Calculated properties

Within r2SCAN on r2SCAN+rVV10 geometries, a surface Ge atom (bonded to 3 Ge, and to Cl of the adsorbate; 0.6 Å below the adsorbate-free surface's top heavy atom) beside intact adsorbed HfCl4 on Ge(100)-p(2×2) (clean, buckled dimers) (surface coverage 0.78 nm⁻²) is found to have a Bader charge of Ge (ground state) of 0.21 e and a Bader charge of Ge (with the core hole, counting its charge) of -0.02 e.